Simulation summary

We ran BEEF-vdW on rev-vdW-DF2 geometries on an ordered monolayer of the carboxylic acid C13H26O2 (R-COOH → RCOO* + ½ H2, R = dodecyl) on adsorbate-free β-phase Mo2N(001) (3.69 molecules/nm², 2 per cell) (remark: this kind of calculation missed its lab check; r2SCAN+rVV10's magnetism here may be an artefact; such changes were mostly too negative) and found that its work function shift ΔΦ on coating is -0.79 eV.
When an ordered monolayer of the alcohol C4H10O (R-OH → RO* + H*, R = butyl, H* on a surface anion) on bare AlN(10-10) (2.59 molecules per nm², 2 per cell) is calculated with BEEF-vdW on rev-vdW-DF2 geometries (remark: this kind of calculation missed its lab check; such changes were mostly too negative), the work function shift ΔΦ on coating (vacuum-level step, excluding band bending) is -1.04 eV.